Q: What does one-shot HSE06 on r2SCAN+rVV10 orbitals and geometries give for a free-standing (100) film of 6 cation layers cut from non-polar orthorhombic (Pbcn) Hf0.5Zr0.5O2 (indexed on a 4.9 × 5.7 × 5.2 Å cell, Hf and Zr in alternate planes, with 1 × (O replaced by 2 F) on each face per 30 Å² cell) (remark: not checked against measurements; the k-mesh can miss a band edge)?
A: The ionization energy averaged over both surfaces is 9.37 eV, the electron affinity averaged over both surfaces is 3.07 eV and the calculated electronic band gap (counting any surface states) is 6.3 eV.

Q: What does one-shot HSE06 on r2SCAN+rVV10 orbitals and geometries give for a free-standing (001) slab of antipolar orthorhombic (Pbca) ZrO2 with 6 cation layers (Miller indices referred to a 10.1 × 5.3 × 5.1 Å cell, 2 HF adsorbed per 53 Å² surface cell on each side) (remark: this method missed its lab check; sensitive to the arrangement of H; the k-mesh can miss a band edge)?
A: The ionization energy from the bulk VBM averaged over both surfaces is 8.08 eV.

Task: estimate the one-shot HSE06 on r2SCAN+rVV10 orbitals and geometries result for a free-standing (100) film of 6 cation layers cut from antipolar orthorhombic (Pbca) HfO2 (indexed on a 10.0 × 5.2 × 5.0 Å cell, at -3% biaxial strain, bare) (remark: this method missed its lab check; it may have no barrier to the lower form; only metastable; the k-mesh can miss a band edge).
Answer: ionization energy (IE) from the bulk VBM to the higher of the two faces' vacuum levels 9.09 eV and IP (bulk VBM, lower-vacuum-level side) 9.04 eV